Calculations on CsKBi₂O₄ (#5) with PBEsol yield an electron band mass of 0.70 m_e.

Calculations on Al₂ZrO₅ (#63) with HLE16 yield an electron band mass of 3.62 m_e.

Calculations on Mg₅HgSe₄Te₂ (#156) with r2SCAN+rVV10 yield an electron band mass of 0.17 m_e.

Calculations on Ag₂SnGeBr₆ (#146) with PBEsol yield an electron band mass of 0.71 m_e.

Calculations on In₃P₂As (#8) with TASK yield an electron band mass of 0.08 m_e.

With r2SCAN, we obtain for Pb4CdTe5 (I4/m) (remark: doubtful: the gap is so narrow that the bands may be inverted) an electron band mass of 0.17 m_e.

With HSEsol, we obtain for In2Ga3Sb2As3 (Imm2) an electron band mass of 0.03 m_e.

Calculations on Ag2InAlS2Se2 (C2) with PBEsol yield an electron band mass of 0.11 m_e.

With r2SCAN, we obtain for ordered Sn₀.₂Si₀.₈C (#119) an electron band mass of 0.29 m_e.

With TASK, we obtain for Ag₆As₂O₆SeS (#146) an electron band mass of 0.32 m_e.

With HSE06, we obtain for LiNbRhIn (#216) an electron band mass of 0.33 m_e.

Calculations on SrHN (#107) with r2SCAN yield an electron band mass of 0.32 m_e.

Calculations on Mg4Se3Te (Cm) with TASK yield an electron band mass of 0.28 m_e.

Calculations on K₂Mg₂SbP (#99) (1 + 1 superlattice) with PBEsol yield an electron band mass of 0.20 m_e.

Calculations on In2GaAlSb3P (Cm) with r2SCAN+D3(BJ) (remark: doubtful: the gap is so narrow that the bands may be inverted) yield an electron band mass of 0.04 m_e.

Calculations on Sn3SeS5 (R3) with optB88-vdW yield an electron band mass of 0.36 m_e.

Calculations on Mg₂BeZnS₄ (#160) with PBEsol yield an electron band mass of 0.26 m_e.

With r2SCAN, we obtain for Ag₂HgSiSeTe₃ (#8) an electron band mass of 0.11 m_e.

Calculations on ScInAl2N4 (R-3m) with PBEsol yield an electron band mass of 0.47 m_e.

With r2SCAN+D3(BJ), we obtain for AsCl₂Br (#1) an electron band mass of 0.55 m_e.

With r2SCAN, we obtain for Ba₂CaAl₂As₄ (#12) an electron band mass of 0.31 m_e.

With r2SCAN+D3(BJ), we obtain for SnBr2I2 (C2/c) an electron band mass of 0.93 m_e.

With HSE06, we obtain for K₂NaH₂F (#63) an electron band mass of 0.90 m_e.

Calculations on SrCa2PbTe4 (P2/m) with r2SCAN (remark: doubtful) yield an electron band mass of 0.40 m_e.